crystal & symmetry & system & method & density of states within about 0.4 eV of the Fermi level [states/eV per atom] \\
\hline
Sc2Co3Ga & R-3m & Zr substituting for Sc, 1 in 8 & DFT-r2SCAN & 1.161 \\
La$_{2}$Ir$_{3}$Ga & R$\bar{3}$m & - & rev-vdW-DF2 & 0.545 \\